compound & case & functional & remark & result \\
\hline
isolated slab with 6 metal-atom layers built from bulk ferroelectric Pca21 HfO$_2$ in the (100) orientation & polar axis c, with 2 NH3 taken up on each face per 25 Å² cell & HSE06 on r2SCAN+rVV10 geometries & not checked against measurements; it may have no barrier to the lower form; only metastable & specific surface energy (mean of both faces, relative to the crystal and free NH3 at 0 K) 0.7 J/m^2; E − E$_{ref}$ (ref.: bulk monoclinic P21/c with isolated NH$_3$ at 0 K) 248.9 meV per cation; reaction energy per NH$_3$ taken up by the bare film (negative if exothermic) -0.673 eV \\
free-standing Hf$_{0.5}$Zr$_{0.5}$O$_2$ slab (parent phase: non-polar orthorhombic Pbcn, orientation: (110), cation layers: 4) & indexed on a 5.0 × 5.7 × 5.2 Å cell, Hf and Zr in alternate planes, bare & one-shot HSE06 on r2SCAN+rVV10 orbitals and geometries & not checked against measurements & specific surface energy (mean of both faces) 1.4 J/m^2; energy difference E − E$_m$ (m: bulk monoclinic P21/c phase) 517.8 meV per cation; polymorph energy of the bulk from which the slab was cut, measured from the monoclinic (P21/c) bulk 82.6 meV per cation \\